Simulation summary

## amorphous SiO₂ with 4.1 OH/nm², reaction [CHO2]* + Mo(CO)6 → [CHO2]Mo(CO)5* + CO at a full inhibitor layer of HCOOH (bound by HCOOH + OH* → CHO2* + H2O; 4.1 per nm²), 1.45 nm² cell
optB88-vdW//r²SCAN+rVV10 results
remark: not checked against measurements; from a constrained structure, not a true saddle; one patch of a glass that a learned potential made; the slab has a lower form
E_TS − E(separated reactants): 0.66 eV
activation energy from the adsorbed state: 1.36 eV

## amorphous Al₂O₃ with 7.2 OH/nm², reaction [C6H6N]* + WCl5 → Cl* + [C6H6N]WCl4 at a full inhibitor layer of aniline (bound by aniline + OH* → C6H6N* + H2O; 4.5 per nm²), less one molecule per cell,, 1.11 nm² cell
r²SCAN+rVV10 results
remark: not checked against measurements; one patch of a glass that a learned potential made; the slab has a lower form
E_TS − E(separated reactants): -0.16 eV
activation energy from the adsorbed state: 0.52 eV
reaction energy between isolated reactants and isolated products: -0.50 eV

## clean Ru(0001), reaction [C6H6N]* + AlMe3 → Me* + [C6H6N]AlMe2* (AlMe3 = trimethylaluminium) at a full inhibitor layer of aniline (bound by aniline → C6H6N* + ½ H2; 1.9 per nm²), 1.57 nm² cell
optB88-vdW//r²SCAN+rVV10 results
remark: not checked against measurements; a higher saddle may lie on the way; from a constrained structure, not a true saddle
E_TS − E(separated reactants): -1.06 eV
activation energy from the adsorbed state: 0.41 eV

## borophosphosilicate glass with three B and two P to 14 Si (modelled as Si28B6P4O75), reaction P-O + NH3 → P-NH2 + H-O of one molecule with one P-O bond, lowest found in a search over such bonds
PBE0-D3(BJ) on r²SCAN+rVV10 geometries results
remark: barely checked against measurements; the glass is a bond-switching model; probably about 0.2 eV too low, to judge by coupled cluster on molecules
barrier height ΔE‡ relative to the infinitely separated molecule and glass: 1.04 eV

## clean Cu(111), reaction [C6H6N]* + CoCp2 → C5H5* + [C6H6N]Co(C5H5) (CoCp2 = bis(cyclopentadienyl)cobalt) at a full inhibitor layer of aniline (bound by aniline → C6H6N* + ½ H2; 5.4 per nm²), less one molecule per cell,, 1.48 nm² cell
optB88-vdW//r²SCAN+rVV10 results
remark: not checked against measurements; a lower path may exist; an inhibitor lifts off the surface, over an unknown barrier; from a constrained structure, not a true saddle
E_TS − E(separated reactants): 3.35 eV
activation energy from the adsorbed state: 4.30 eV

## a-Si₃N₄ slab terminated by NH₂ (4.3 nm⁻²) and NH (4.3 nm⁻²), reaction [C2H2N3]* + MoCl5 → Cl* + [C2H2N3]MoCl4 at a full inhibitor layer of 1,2,4-triazole (bound by triazole + NH2* → C2H2N3* + NH3; 3.4 per nm²), less one molecule per cell,, 1.16 nm² cell
optB88-vdW//r²SCAN+rVV10 results
remark: not checked against measurements; its edge-sharing tetrahedra may be unusually reactive; one patch of a glass that a learned potential made; the slab has a lower form
E_TS − E(separated reactants): 0.23 eV
activation energy from the adsorbed state: 1.89 eV
ΔE_r for forming the adsorbed products from the non-interacting reactants: -0.63 eV
reaction energy between isolated reactants and isolated products: 0.30 eV

## organosilicate glass (SiCOH) with CH3/Si = 2/3 (Si₂₇C₁₈O₄₅H₅₄ model), reaction Si-CH3 + H2S → Si-SH + CH4 of one molecule with one Si-CH3 bond, at one 1.84 Å bond picked for a low transition state, with the attacked Si bonded to 3 O and 1 C, and the leaving C to 3 H and 1 Si at angles of 109°, 112° and 112° to the bond
r²SCAN on r²SCAN+rVV10 geometries results
remark: barely checked against measurements; the glass is a bond-switching model; probably about 0.2 eV too low, to judge by coupled cluster on molecules
barrier height ΔE‡ relative to the infinitely separated molecule and glass: 2.29 eV
activation energy relative to the molecule's lowest-energy state next to the bond: 2.28 eV

## clean W(110), reaction [C2H3O2]* + HfCp(OMe)3 → OMe* + [C2H3O2]Hf(C5H5)(OMe)2* (HfCp(OMe)3 = (cyclopentadienyl)trimethoxohafnium) at a full inhibitor layer of acetic acid (bound by AcOH → C2H3O2* + ½ H2; 7.4 per nm²), less one molecule per cell,, 1.48 nm² cell
optB88-vdW//r²SCAN+rVV10 results
remark: not checked against measurements; from a constrained structure, not a true saddle
E_TS − E(separated reactants): 4.40 eV
activation energy from the adsorbed state: 4.88 eV

## SiO₂ glass with six Si atoms per OH group (represented by Si₃₆O₇₅H₆), reaction Si-OH + H2 → Si-H + H2O of one molecule with one Si-OH bond, at one 1.61 Å bond picked as typical, with the attacked Si bonded to 4 O, and the leaving O to 1 H and 1 Si at an angle of 127° to the bond
rev-vdW-DF2 on r²SCAN+rVV10 geometries results
remark: barely checked against measurements; the glass is a bond-switching model; probably about 0.2 eV too low, to judge by coupled cluster on molecules
barrier height ΔE‡ relative to the infinitely separated molecule and glass: 2.32 eV
activation energy relative to the molecule's lowest-energy state next to the bond: 2.45 eV

## amorphous HfO₂ with 6.7 OH/nm², reaction O-H* + Hf(NMe2)4 → O-Hf(NMe2)3* + HNMe2 (Hf(NMe2)4 = tetrakis(dimethylamido)hafnium) at a full inhibitor layer of chlorotrimethylsilane (bound by SiMe3Cl + H* → SiC3H9* + HCl; 2.5 per nm²), less one molecule per cell,, 1.19 nm² cell
optB88-vdW//r²SCAN+rVV10 results
remark: not checked against measurements; from a constrained structure, not a true saddle; one patch of a glass that a learned potential made
E_TS − E(separated reactants): -1.10 eV
inhibitor-induced shift in transition-state energy (inhibited minus uninhibited surface, each at its best site): 0.91 eV

## bare Mo(110), reaction [C5H7O2]* + MoCp2H2 → H* + [C5H7O2]MoH(C5H5)2* (MoCp2H2 = bis(cyclopentadienyl)dihydridomolybdenum) at a full inhibitor layer of acetylacetone (enol) (bound by Hacac → C5H7O2* + ½ H2; 3.3 per nm²), less one molecule per cell,, 1.54 nm² cell
optB88-vdW//r²SCAN+rVV10 results
remark: not checked against measurements; from a constrained structure, not a true saddle
E_TS − E(separated reactants): 4.17 eV
activation energy from the adsorbed state: 5.10 eV

## non-crystalline HfSiO₄, reaction Si-O + H2 → Si-H + H-O of one molecule with one Si-O bond, mean over 3 typical bonds
r²SCAN+rVV10 results
remark: barely checked against measurements; a learned potential made the glass; probably about 0.2 eV too low, to judge by coupled cluster on molecules; the search is unsure in glasses with a metal; at some sites the attacked bond doesn't fully break; at some sites a higher saddle may lie on the way
barrier height ΔE‡ relative to the infinitely separated molecule and glass: 2.56 eV
activation energy relative to the molecule's lowest-energy state next to the bond: 2.63 eV